First-principles data

compound & space group & case & method & remark & result \\
\hline
MgCdGe2P4 & I-4 & Ag substituting for Cd, 1 in 5 & DFT-HSE06 & doubtful: the moment doesn't fit the electron count, so bands are partly filled on this k-mesh & theoretical widest gap near the Fermi level 1.457 eV; theoretical gap between filled and empty levels 0.000 eV; net spin moment of the cell 0.750 μB; largest spin moment on one atom 0.107 μB \\
ZrSc$_{3}$O & Cm, no. 8 & $\mathrm{V_{O}}^{0}$ (next to 6 Sc), 30-atom cell & DFT-HSE06 & - & density of states within about 0.4 eV of the Fermi level 0.795 states/eV per atom \\
AgPd$_{2}$Sr$_{5}$ & Fmmm, no. 69 & $\mathrm{Sr_{i}}^{0}$, 32-atom cell, from the pure elements & DFT-r2SCAN & - & defect formation energy 2.47 eV \\
SrTeO$_{4}$ & - & thin (100)-oriented layer, about 8 Å thick & DFT-HSE06 & - & ionization potential 7.68 eV \\